{"compound": "Ga5AlAs4Sb2", "space_group": "Pmm2", "method": "HSE06 hybrid DFT", "atomic volume [Å^3/atom]": 24.8}
{"compound": "Li2H6PtO6", "space_group": "P-3", "system": "-2.25% (0001) biaxial strain", "method": "MACE-MPA-0+D3(BJ) (machine-learned potential)", "atomic volume [Å^3/atom]": 7.2}